DFT results

Crystal & System & Functional & Remark & ΔE$_{sol}$ for host + bixbyite Sm$_2$O$_3$ → Sm-doped host + monoclinic ZrO$_2$ [eV per Sm] & Doping-induced change in vacuum-level offset (absolute value) [eV] \\
\hline
a free-standing (100) film of 6 cation layers cut from polar orthorhombic (Pca21) ZrO2 & polar axis c, 1×2 cell, bare, doped with 2 Sm for Zr and 1 O vacancy per 51 Å² cell, dopants in the middle layers & LDA on r²SCAN+rVV10 geometries & not checked against measurements; the doped film is only metastable; includes a rearrangement of a face & 0.534 & 0.33 \\